First-principles data

Hg3ZnAs2Br2 (Pc) was studied in r2SCAN meta-GGA, where its bulk modulus B0 equals 11 GPa.
gadolinium aluminate perovskite (temperature: 300) was studied in Boltzmann equation in PET-OMat, on a structure that the potential relaxed and DFT didn't, where its mean frequency-normalised phonon linewidth at 300 K from MLIP-based Boltzmann transport equals 1.94 %, its relative coherence contribution to the lattice thermal conductivity at 300 K (BTE, machine-learned potential) equals 7.53 %, its four-phonon scattering fraction for heat-carrying phonons at 300 K (BTE, MLIP) equals 4.4 % and its phonon MFP at 50% of cumulative κL at 300 K from the Boltzmann transport equation with an MLIP equals 56.6 nm.
Ba7PbBe4Ti7O26 (Cm) was studied in r2SCAN meta-GGA, where its shear modulus equals 58 GPa and its elastic modulus equals 151 GPa.
Within r2SCAN+rVV10, Ba2Ag (R-3m) (remark: the magnetic order is undecided) is found to have a maximum local magnetic moment of 0.02 Bohr magnetons, a μ_0M_s of 0.02 T and a magnitude of the spin polarization at the Fermi level of 3 %.
LiGe2Br5 (051) (Imm2) was studied in r2SCAN+rVV10, where its surface energy equals 0.16 J m⁻².
Within HSE06 hybrid DFT, Cs2InPO4 (P213) is found to have a ΔHf of -1.93 eV per atom.
Sr3Cr2O5 (Immm) was studied in r2SCAN meta-GGA, where its volume per atom equals 14.3 Å³ per atom.
Sc2Ti2O7 (20-1) (C2/m) was studied in r2SCAN meta-GGA, where its surface energy equals 1.10 J m⁻².
Within r2SCAN meta-GGA, RbWSbO6 (112) (Ima2) (remark: may be polar) is found to have a surface energy of 1.08 J m⁻².
Within r2SCAN meta-GGA, BaCuAuO4 (C2/m) is found to have a ρ of 6.62 g/cm^3, an energy relative to competing phases of 63 meV/atom and a crystal binding energy relative to isolated atoms of 4.23 eV per atom.
ZrTeSe2 (Pm) was studied in HSE06 hybrid DFT, where its computed Eg (direct) equals 0.95 eV and its computed band gap with SOC equals 0.66 eV.
Within r2SCAN meta-GGA, SrBeI4 (Pnma) is found to have a volume per atom of 41.5 Å³ per atom.
Within r2SCAN meta-GGA, Pd3SnO8 (C2/m) is found to have a ρ of 4.75 g/cm^3, an energy relative to competing phases of 60 meV/atom and a crystal binding energy relative to isolated atoms of 3.93 eV per atom.
Within r2SCAN meta-GGA, Mg3In2B2 (P-6m2) is found to have a volume per atom of 16.8 Å³ per atom.
BaCeP2 (R-3m) (wavelength: 850, thickness: 1500, diameter: 20, bias: 2, gap: HSE06, bands: hse06) was studied in a photodiode's simulation (drift-diffusion, with HSE06's gap and carriers and r2SCAN's spectrum), where its photodiode 3 dB bandwidth equals 2.18 GHz, its quantum efficiency η at λ = 850 nm equals 100 %, its product of 3 dB bandwidth and QE equals 2.18 GHz and its J_sat equals 254.0 A/cm².
Within r2SCAN meta-GGA, SrLa4Pb2GeBi (31-1) (C2/m) is found to have a surface energy of 0.85 J m⁻².